Computed values

We ran SevenNet-l3i5 (machine-learned potential) on Fe_{Mn} in YMnCrSi₂ in I-4m2 (1 in 5) and found that its ΔE_sub is -0.3 eV.
When the Cd₂SPo(110) surface in I-42d (6.7 Å film) is calculated with MS0, the electron affinity (EA) is 3.9 eV.
We ran r2SCAN on Y_{La} in LaNi₂Al₃ in P6/mmm (1 in 9) and found that its lattice parameter along the a axis is 5.364 Å, its cell parameter along the c axis is 4.023 Å, its average bond length at the dopant site (18 nearest neighbors) is 3.220 Å and its relative change in mean atomic volume is -0.698 %.
Measurements on ZnSiP2 (I-42d) find a band gap of 2.05 eV (chalcopyrite, single crystal, 298 K, approximate value). We ran HSE06 on chalcopyrite ZnSiP2 in I-42d and found that its computed largest energy gap near the Fermi level is 2.003 eV and its computed energy of the lowest unoccupied state relative to the highest occupied state is 2.003 eV.